Simulation summary

compound	system	theory	remark	result
Al-terminated NiAl(100) with an adlayer of F atoms	lateral cell area: 1.0 nm²	optB88-vdW//rev-vdW-DF2	not checked against measurements	adlayer formation energy per adsorbate at 16.1/nm², with gas-phase F2 as the reference state -4.63 eV
Al/Cu-terminated η2-CuAl(001) slab (axes b < c < a) with adsorbed Al(CH3)	lateral cell area: 1.23 nm²	optB88-vdW//rev-vdW-DF2	not checked against measurements; the surface itself rearranges; at best metastable in rev-vdW-DF2	mean energy of formation per adsorbate from Al(s), CH4(g) and H2(g) at 11.4 per nm² 0.61 eV
CHC adsorbed on the θ-phase CuAl2 (101) surface, Al/Cu-terminated	lateral cell area: 1.41 nm²	optB88-vdW//rev-vdW-DF2	not checked against measurements	integral formation energy per adsorbate at 0.7 nm⁻², CH4(g)/H2(g) references 3.37 eV; integral formation energy per adsorbate at 2.8 nm⁻², CH4(g)/H2(g) references 3.18 eV; integral formation energy per adsorbate at 4.3 nm⁻², CH4(g)/H2(g) references 3.17 eV
CN adlayer/Al-terminated D0₂₃-ZrAl3(110)	lateral cell area: 1.47 nm²	RPBE//rev-vdW-DF2	not checked against measurements; the surface itself rearranges; at best metastable in rev-vdW-DF2; may be far too high, as forms that rebuild the surface were set aside	integral formation energy per adsorbate at 10.2 nm⁻² coverage, vs. CH4(g), NH3(g) and H2(g) 2.82 eV
an adlayer of C2H5 on Al-terminated Ni2Al3(10-11)	1.21 nm² cell	RPBE//rev-vdW-DF2	not checked against measurements	integral formation energy per adsorbate at 0.8 nm⁻², CH4(g)/H2(g) references 1.04 eV; integral formation energy per adsorbate at 2.5 nm⁻², CH4(g)/H2(g) references 1.12 eV; integral formation energy per adsorbate at 3.3 nm⁻², CH4(g)/H2(g) references 1.13 eV; integral formation energy per adsorbate at 4.1 nm⁻², CH4(g)/H2(g) references 1.18 eV; integral formation energy per adsorbate at 5.0 nm⁻², CH4(g)/H2(g) references 1.38 eV; integral formation energy per adsorbate at 5.8 nm⁻², CH4(g)/H2(g) references 1.53 eV
Me-amd-covered Al/Ru-terminated RuAl(110)	1.77 nm² cell, Me-amd: N,N'-dimethylacetamidinate	RPBE//rev-vdW-DF2	not checked against measurements; a forced packing, past saturation	integral formation energy per adsorbate at 3.9 nm⁻² coverage, vs. CH4(g), NH3(g) and H2(g) 6.14 eV
adsorbed SiF on the (100) surface of rhodium	lateral cell area: 1.16 nm²	RPBE//rev-vdW-DF2	lies above a mixture of thinner and denser layers in rev-vdW-DF2	integral formation energy per adsorbate at 2.6 nm⁻² coverage, vs. HF(g), SiH4(g) and H2(g) -3.30 eV